Within HSE06, tetragonal barium dioxide ((110) biaxial strain, ε = -3%) is found to have a calculated band gap of 3.72 eV. Within PBEsol, monoclinic Ba4O3F2 (space group #12) is found to have a static dielectric constant of 21.5.